Formula, Symmetry, Case, Theory, Result
Fe2PtNi9, P4/mmm, -, PBEsol, formation energy per atom -0.1 eV atom⁻¹
MgCd2HgS4, I-42m, +0.8% uniaxial strain along [100], PBEsol, strong-absorption onset (α = 10 μm⁻¹) 2.607 eV; reflectivity at 589 nm 22.36 %; refractive index at a wavelength of 589 nm 2.760; extinction coefficient at 589 nm 0.285; refractive index at a wavelength of 193 nm 2.108; extinction coefficient at 193 nm 1.514